Calculated properties

Ag4I3Br [I-42m]; SevenNet-0 (machine-learned potential) (remark: without LO-TO splitting); maximum zone-center phonon frequency (no LO-TO splitting) 107 1/cm
TaNb3AsBi3 [Pmm2]; GGA-PBEsol; electronic density of states near the Fermi level (within about 0.2 eV) 0.279 states/eV per atom; G_VRH 55.98 GPa; VRH Young's modulus 147.2 GPa; Voigt-Reuss-Hill Poisson ratio ν_VRH 0.315; longitudinal sound speed in the polycrystalline material 4.262 km s⁻¹; polycrystalline transverse sound velocity 2.215 km s⁻¹